DFT results

Q: What does DFT-PBE give for TiZr2HfO8 (space group Amm2, orthorhombic) (at 4 GPa)?
A: The average volume per atom is 11 Å³/atom.

Q: What does SevenNet-0 (machine-learned potential) give for SnRuSr2O6 (space group P4/mbm, tetragonal)?
A: The average volume per atom is 13 Å³/atom.

Task: estimate the DFT-PBEsol result for L21 AlMn2Cr (remark: doubtful).
Answer: average volume per atom 11 Å³/atom

Task: estimate the vdW-DF-cx result for RbCsFCl (space group P4mm, tetragonal) (+1% uniaxial strain along [110]).
Answer: average volume per atom 34 Å³/atom

Task: estimate the DFT-PBE result for FeCuGaAl (space group P4mm) (at 8 GPa).
Answer: average volume per atom 12 Å³/atom

Task: estimate the MACE-MPA-0 (machine-learned potential) result for FeCrO3 (space group R-3, rhombohedral) (+2.4% uniaxial strain along [0001]).
Answer: average volume per atom 11 Å³/atom

Task: estimate the DFT-PBE result for WTaC2 (space group R-3m, rhombohedral) (+2.4% uniaxial strain along [0001]).
Answer: average volume per atom 11 Å³/atom

Q: What does DFT-PBEsol give for InBAsSb (space group R3m, rhombohedral)?
A: The average volume per atom is 23 Å³/atom.